DFT results

ωB97M-V//ωB97X-D3(BJ) run on gaseous HfCpBr2, name: dibromo(cyclopentadienyl)hafnium (remark: not checked against measurements) finished: vertical ionization energy = 6.77 eV, ionization energy (adiabatic) = 6.69 eV, E(neutral) − E(anion) with both at the neutral equilibrium geometry = 0.68 eV
HSE06 hybrid DFT run on polar orthorhombic (Pca21) ZrO2 with Ce on 18.8% of the cation sites, stress-free, one quasi-random Zr26Ce6O64 cell (remark: not checked against measurements) finished: direction-averaged optical permittivity = 4.85
LAK on r2SCAN geometries run on amorphous In-Ga-Zn oxide (In:Ga:Zn = 2:1:1), O atom (bonded to 2 In, 1 Ga and 1 Zn; 3.85 Å from the defect) at interstitial H (charge -1; as H on metal; nearest metals In at 1.8 Å, Ga at 2.4 Å, In at 2.6 Å, In at 3.2 Å and Zn at 3.4 Å) (remark: such values missed their lab check; a learned potential made the glass; usually not the lowest form at this charge; includes a lasting rearrangement of the glass) finished: ¹⁷O C_Q = 1.82 MHz
transition-state theory on ωB97M-V//r2SCAN+rVV10 run on amorphous Al₂O₃ film surface with an areal OH density of 7.2/nm², reaction O-H* + GaMe3 → O-GaMe2* + CH4 (GaMe3 = trimethylgallium) at a full inhibitor layer of aniline (bound by aniline + OH* → C6H6N* + H2O; 4.5 per nm²), less one molecule per cell,, 1.11 nm² supercell, gas pressure 10 Pa (remark: not checked against measurements; a higher saddle may lie on the way; one patch of a glass that a learned potential made; the slab has a lower form; with estimated vibrations) finished: kB T² d ln k/dT for the reaction from the adsorbed state at 250 °C = 1.25 eV, log10 of the first-order rate constant for reaction of the adsorbed species, in s⁻¹, at 250 °C = -3.5, log10 of the back-reaction rate constant in s⁻¹ at 250 °C = -5.4, log10 of the reactive uptake coefficient at 250 °C = -10.8
r2SCAN+rVV10 run on Hf₀.₅Zr₀.₅O₂:Ga (Pca2₁, 18.8% cation-site substitution, 4.69% of O sites vacant for charge balance), stress-free, one Hf₁₃Zr₁₃Ga₆O₆₁ SQS, monodomain, 1 = long axis, 3 = polarization direction with fluorite as the nonpolar reference (remark: not checked against measurements) finished: elastic stiffness coefficient c44 (Voigt notation) = 75 GPa, elastic stiffness coefficient c55 (Voigt notation) = 54 GPa, elastic stiffness coefficient c66 (Voigt notation) = 92 GPa
r2SCAN+rVV10 run on clean InP(110) surface after uptake of 16.3 F atoms/nm², lateral cell area of 1.47 nm² (remark: a rebuilt layer, which a real surface needn't reach; this method missed its lab check on level shifts) finished: vacuum potential energy step change from the unmodified surface, relative to the deep-slab potential = 0.49 eV
PBEsol + Boltzmann transport with a constant mean free path run on HfCuSiAs (No. 129), at the r2SCAN equilibrium geometry (remark: not checked against measurements) finished: transverse orbital magnetoresistance Δρ/ρ at Bλ = 100 T nm (averaged over three axes) = 2.5 %, transverse orbital magnetoresistance Δρ/ρ at Bλ = 1000 T nm (averaged over three axes) = 94 %, three-axis-averaged longitudinal orbital magnetoresistance at Bλ = 100 T·nm = 1.5 %, three-axis-averaged longitudinal orbital magnetoresistance at Bλ = 1000 T·nm = 46 %
transition-state theory on ωB97M-V run on the gas-phase reaction Hf(NiPr2)4 → HfH(NiPr2)3 + iPrN=CMe2 (remark: not checked against measurements) finished: log10 k∞ (s⁻¹) at 200 °C = -5.3, log10 k∞ (s⁻¹) at 300 °C = -2.1, log10 k∞ (s⁻¹) at 400 °C = 0.1
LAK on r2SCAN geometries run on amorphous InGaZnO4 (cooled at 3 K/ps), O atom (bonded to 1 In and 2 Ga; to 2 In and 2 Ga without the defect; 3.35 Å from the defect) at an O vacancy (charge +2; the missing O was bonded to 3 Ga; nearest metals Ga at 1.7 Å, Ga at 2.1 Å, Ga at 2.7 Å, Ga at 2.7 Å and In at 3.3 Å) (remark: such values missed their lab check; a learned potential made the glass; includes a lasting rearrangement of the glass) finished: ¹⁷O C_Q = 3.18 MHz
r2SCAN meta-GGA run on Ta₂Si (ditantalum silicide) (No. 140), exchange of a host Ta atom with a neighboring Ta vacancy, migration path of 3.23 Å, initial-to-final site vector (0, -0.33, 0.5) in crystal coordinates (remark: not checked against measurements) finished: migration barrier = 4.70 eV
DD-PBE0 + transition-state theory with r2SCAN prefactors run on hydrogen interstitial (H_i) in a-In-Ga-Zn-O with In:Ga:Zn = 5:1:6, N = 162 atoms, sample 1 (remark: a learned potential made the glass; the activation energy is too high, to judge by measurements) finished: Arrhenius activation energy of the defect diffusivity (q = +1, 100–400 °C) = 1.10 eV, base-10 logarithm of the diffusivity prefactor D0 in cm²/s in the +1 charge state, 100–400 °C = -1.2
r2SCAN+rVV10 run on w-ZnO:Mg with Mg at 66.7% of cation sites, (0001) film, 0% epitaxial strain, one Mg₃₂Zn₁₆O₄₈ SQS supercell finished: (Z*11 + Z*22)/2 of Mg, mean, with axis 3 along c = 1.85 e, average Born effective charge of Mg, ∥ c = 1.93 e, (Z*11 + Z*22)/2 of Zn, mean, with axis 3 along c = 1.95 e, average Born effective charge of Zn, ∥ c = 1.99 e, (Z*11 + Z*22)/2 of O, mean, with axis 3 along c = -1.88 e, average Born effective charge of O, ∥ c = -1.95 e